We ran DFT (r2SCAN) on GaRuO₃ (P2₁/c, #14) and found that its heat of formation is -1.49 eV/atom.

When Fe3Co4B3 (P63mc) (double counting: fixed, bands: r2scan, kelvin: 600) is calculated with r2SCAN+DMFT at 600 K with a fixed double counting, the magnetic-ion share of the DMFT DOS at the gap edge where that share is smaller (0 if gapless or if a wide band sets the gap) is 0.00 %.

When K₉SrMo₅TcO₂₄ (P1, #1) (start: r²SCAN) is calculated with derived from DFT (r2SCAN), the r²SCAN bandgap before the G₀W₀ correction is 3.03 eV.

We ran r2SCAN+rVV10 on a (010)-oriented surface of LiTlBr₄ (P2₁/c, #14) and found that its surface energy is 0.14 J/m².

We ran r2SCAN+rVV10 on ordered In₀.₅Al₀.₅Se (I4/mcm, #140) and found that its density is 4.91 g/cc, its decomposition energy (negative if stable) is 50 meV/atom and its E_coh is 3.73 eV/atom.

We ran DFT (r2SCAN) on ordered VW₀.₅Mo₀.₅ (F-43m, #216) and found that its heat of formation is -0.09 eV/atom.

We ran DFT (r2SCAN) on NbMoO2 (Pmn21) and found that its density is 7.23 g/cc, its decomposition energy (negative if stable) is 138 meV/atom, its E_coh is 6.39 eV/atom and its DOS at the Fermi level is 0.43 per eV per atom.

We ran DFT (r2SCAN) on SrErAgSi₃ (Fmmm, #69) and found that its heat of formation is -0.54 eV/atom.

When CrNiSi (Pnma, #62) is calculated with DFT (r2SCAN), the site magnetic moment (max.) is 2.96 μB, the magnetization is 0.00 T, the magnitude of the spin polarization at the Fermi level is 0.00 % and the energy by which FM order is favored over the best competing order is -102 meV per magnetic atom.

When TbFe2SiC (Cmcm) is calculated with DFT (r2SCAN), the density is 7.58 g/cc, the decomposition energy (negative if stable) is -12 meV/atom and the DOS at the Fermi level is 0.33 per eV per atom.

When CsTlCrGeBr₆ (I4/m, #87) is calculated with r2SCAN+rVV10 (remark: the magnetic order is undecided), the magnetic moment per atom is 0.40 Bohr magnetons per atom.

We ran DFT (r2SCAN) on Co₂NiPt (Cmcm, #63) and found that its bulk modulus is 227 GPa.

When BaNi (Cmcm, #63) is calculated with DFT (r2SCAN), the average volume per atom is 33.5 A^3/atom.

We ran DFT (r2SCAN) on ZnGeSiO₅ (Pnma, #62) and found that its average volume per atom is 10.5 A^3/atom.

When VO2F (Cc) is calculated with DFT (r2SCAN), the heat of formation is -2.61 eV/atom.

When IrO(NO₃)₂ (P1, #1) is calculated with r2SCAN+rVV10, the calculated band gap is 0.56 eV.

We ran r2SCAN+U on Zn₂WO₄ (C222₁, #20) and found that its heat of formation is -1.77 eV/atom.

We ran DFT (r2SCAN) on 2H-Ge and found that its G is 55 GPa and its elastic modulus is 132 GPa. In experiments on Ge (cubic, Fd-3m), the shear modulus is 53.82 GPa (298 K). In experiments on Ge (diamond, Fd-3m), the Young's modulus is 136 GPa (isotropic polycrystal average).

When Ba₃RuP₃ (Pnma, #62) is calculated with DFT (r2SCAN), the average volume per atom is 28.6 A^3/atom.

When LaF₃ (P6₃/mmc, #194) is calculated with DFT (r2SCAN), the density is 5.92 g/cc, the decomposition energy (negative if stable) is 19 meV/atom and the E_coh is 6.13 eV/atom. Measurements on LaF3 (P-3c1) find a density of 5.93 g/cm³ and a cohesive energy of 6.13 eV per atom (heats of formation).

We ran derived from VASP (r2SCAN) and from the RPA on formation and cohesion (on r2SCAN's orbitals) on LaPtC₂ (Amm2, #38) and found that its abs(ΔEf(RPA) − ΔEf(DFT)) is 0.08 eV/atom.

We ran r2SCAN+rVV10 on Th₂COTe (I-4m2, #119) and found that its average volume per atom is 22.1 A^3/atom.

We ran r2SCAN+rVV10 on Ca5CAs2 (P-1) and found that its heat of formation is -0.88 eV/atom.

We ran DFT (r2SCAN) on Cu₈Bi (P-1, #2) and found that its density is 9.29 g/cc, its decomposition energy (negative if stable) is 26 meV/atom, its E_coh is 3.69 eV/atom and its DOS at the Fermi level is 0.31 per eV per atom.